| crystal | space group | case | functional | remark | result |
|---|---|---|---|---|---|
| KNaSr2Cl6 | #146 | -1.6% biaxial strain in the (10-10) plane | PET-OMAD-S (machine-learned potential) | - | ΔE vs. the undeformed cell 1.210 meV atom⁻¹; average in-plane normal stress (+ tensile, − compressive) -0.415 GPa |
| Pt3SSe5 | #157 | +1.5% uniaxial strain along [11-20], other dimensions held | HSE06+D3(BJ) | doubtful: it relaxed to a cell whose proportions differ from the given one's by over 8% | ΔE vs. the undeformed cell 2.952 meV atom⁻¹; uniaxial stress σ (positive in tension) 3.390 GPa |
| C8H10 | Pbca | -4.5% biaxial strain in the (100) plane, other dimensions held | r2SCAN+D3(BJ) | - | ΔE vs. the undeformed cell 3.242 meV atom⁻¹; average in-plane normal stress (+ tensile, − compressive) -1.481 GPa |
| Sr2ZrBiO6 | #14 | +0.75% uniaxial strain along [010] | MACE-MPA-0 (machine-learned potential) | - | ΔE vs. the undeformed cell 0.395 meV atom⁻¹; uniaxial stress σ (positive in tension) 1.119 GPa |
| C6H9N3S2 | #4 | +1.2% biaxial strain in the (001) plane | rVV10 | - | ΔE vs. the undeformed cell 0.211 meV atom⁻¹; average in-plane normal stress (+ tensile, − compressive) 0.208 GPa |
| antifluorite Mg2Ge | Fm-3m | -1% uniaxial strain along [001] | PBEsol | - | ΔE vs. the undeformed cell 0.791 meV atom⁻¹; uniaxial stress σ (positive in tension) -1.052 GPa |
| CaGe2O5 | P-1 | +3% biaxial strain in the (010) plane, other dimensions held | r²SCAN | - | ΔE vs. the undeformed cell 19.91 meV atom⁻¹; average in-plane normal stress (+ tensile, − compressive) 9.268 GPa |
| MoCo4Al5 | P4/mmm | +2.4% biaxial strain in the (001) plane | r²SCAN | doubtful | ΔE vs. the undeformed cell 13.86 meV atom⁻¹ |
| RbKSrCr2O8 | R3m | +4.5% biaxial strain in the (0001) plane, other dimensions held | SevenNet-0 (machine-learned potential) | - | ΔE vs. the undeformed cell 13.53 meV atom⁻¹; average in-plane normal stress (+ tensile, − compressive) 2.630 GPa |
| CaK2Se2 | #164 | -0.8% biaxial strain in the (10-10) plane | PBEsol | - | ΔE vs. the undeformed cell 0.638 meV atom⁻¹; average in-plane normal stress (+ tensile, − compressive) -0.282 GPa |
| Cd5S4Se | #87 | +1% uniaxial strain along [001] | MACE-MPA-0 (machine-learned potential) | - | ΔE vs. the undeformed cell 0.547 meV atom⁻¹; uniaxial stress σ (positive in tension) 0.812 GPa |
| C6H18AlCl3N2 | #62 | +2% uniaxial strain along [100] | r2SCAN+D3(BJ) | - | ΔE vs. the undeformed cell 0.075 meV atom⁻¹; uniaxial stress σ (positive in tension) 0.093 GPa |
| W | #227 | +0.75% biaxial strain in the (001) plane | PET-OMat-S (machine-learned potential) | - | ΔE vs. the undeformed cell 1.464 meV atom⁻¹; average in-plane normal stress (+ tensile, − compressive) 1.800 GPa |
| Fe5Co2 | #12 | +3% uniaxial strain along [010] | EAM (force field) | - | ΔE vs. the undeformed cell 3.046 meV atom⁻¹; uniaxial stress σ (positive in tension) 2.875 GPa |
| Ba2Pt4GeSb3 | #115 | +2.4% biaxial strain in the (110) plane | MACE-MPA-0 (machine-learned potential) | - | ΔE vs. the undeformed cell 6.915 meV atom⁻¹; average in-plane normal stress (+ tensile, − compressive) 1.866 GPa |
| Y2Ga2Se | #166 | +3% biaxial strain in the (0001) plane | PET-MAD-S 1.6 (machine-learned potential) | - | ΔE vs. the undeformed cell 17.68 meV atom⁻¹; average in-plane normal stress (+ tensile, − compressive) 3.855 GPa |
| WNi4Al3 | I4/mmm | -1% uniaxial strain along [001] | EAM (force field) | - | ΔE vs. the undeformed cell 0.218 meV atom⁻¹; uniaxial stress σ (positive in tension) -0.503 GPa |
| InGaAl10N10As2 | #1 | +3% uniaxial strain along [100], other dimensions held | MACE-MPA-0 (machine-learned potential) | - | ΔE vs. the undeformed cell 8.422 meV atom⁻¹; uniaxial stress σ (positive in tension) 6.912 GPa |
| Sr5Ag | P4/mmm | +2% biaxial strain in the (100) plane | LDA | doubtful | ΔE vs. the undeformed cell 5.546 meV atom⁻¹ |
| Sb4Te3 | #166 | +1.2% uniaxial strain along [0001] | r2SCAN+D3(BJ) | - | ΔE vs. the undeformed cell 0.345 meV atom⁻¹; uniaxial stress σ (positive in tension) 0.298 GPa |
| Ga2Al3P5 | Cm | +0.75% uniaxial strain along [100] | MACE-MPA-0+D3(BJ) (machine-learned potential) | - | ΔE vs. the undeformed cell 0.488 meV atom⁻¹; uniaxial stress σ (positive in tension) 1.030 GPa |
| wurtzite InN | - | +2.25% shear strain between [1-100] and [11-20] | r2SCAN+D4 | - | ΔE vs. the undeformed cell 1.378 meV atom⁻¹; σ_shear 1.269 GPa |
| wolframite InTaO4 | - | -1% uniaxial strain along [100] | PET-OMat-S (machine-learned potential) | - | ΔE vs. the undeformed cell 0.516 meV atom⁻¹; uniaxial stress σ (positive in tension) -1.300 GPa |
| Mo3S4Se2 | #8 | +3% biaxial strain in the (001) plane | PET-OMat-S+D3(BJ) (machine-learned potential) | - | ΔE vs. the undeformed cell 9.705 meV atom⁻¹; average in-plane normal stress (+ tensile, − compressive) 2.689 GPa |
| KNaPH | #156 | +3% uniaxial strain along [11-20] | PET-OMat-S (machine-learned potential) | - | ΔE vs. the undeformed cell 2.054 meV atom⁻¹; uniaxial stress σ (positive in tension) 0.923 GPa |
| Ti4CoCu8Al3 | P4/mmm | +1.6% biaxial strain in the (001) plane, other dimensions held | PET-OMat-S (machine-learned potential) | - | ΔE vs. the undeformed cell 5.333 meV atom⁻¹; average in-plane normal stress (+ tensile, − compressive) 3.799 GPa |
| Pt3O4 | #223 | -1.5% uniaxial strain along [001], other dimensions held | SG4 | - | ΔE vs. the undeformed cell 3.352 meV atom⁻¹; uniaxial stress σ (positive in tension) -5.369 GPa |
| Ag12CuIn3 | #123 | +2.4% uniaxial strain along [110] | r²SCAN | doubtful | ΔE vs. the undeformed cell 2.978 meV atom⁻¹ |
| Si4Ge3Sn | #25 | +3% biaxial strain in the (010) plane | PBEsol | - | ΔE vs. the undeformed cell 20.33 meV atom⁻¹; average in-plane normal stress (+ tensile, − compressive) 4.650 GPa |
| Ni2Se3 | #148 | -1% biaxial strain in the (0001) plane | PET-MAD-S 1.6 (machine-learned potential) | - | ΔE vs. the undeformed cell 1.594 meV atom⁻¹; average in-plane normal stress (+ tensile, − compressive) -1.458 GPa |
| Mn4CoPtNi4 | #83 | +3% biaxial strain in the (001) plane, other dimensions held | CHGNet 0.3.0 (machine-learned potential) | not the ground state | ΔE vs. the undeformed cell 9.806 meV atom⁻¹; average in-plane normal stress (+ tensile, − compressive) 4.915 GPa |
| AlB5N6 | P3m1 | -1.2% biaxial strain in the (10-10) plane | PET-MAD-S 1.6 (machine-learned potential) | - | ΔE vs. the undeformed cell 5.290 meV atom⁻¹; average in-plane normal stress (+ tensile, − compressive) -10.95 GPa |